Computed values

Compound; Symmetry; Method; Result
Ca2LaBiN; P4/mmm; r2SCAN+rVV10; formation energy -1.18 eV/atom
CaB2S4; P2_1/c, No. 14; r2SCAN; "elastic constant (C11) 99.4 GPa; elastic constant (C12) 30.3 GPa; elastic constant (C13) 31.0 GPa; elastic constant (C22) 101 GPa; elastic constant (C23) 24.4 GPa; elastic constant (C33) 102 GPa"
AgPdAuO4; Imma, No. 74; r2SCAN; "electron mass (along b) 1.9 m_e; electron mass (along a) 5.2 m_e; electron mass (along c) 9.5 m_e"
Ca7H12I2; P-6, No. 174; r2SCAN + SOC; "valence spin splitting 18 meV; valence spin splitting coefficient α 0.13 eV Å; conduction spin splitting 3 meV"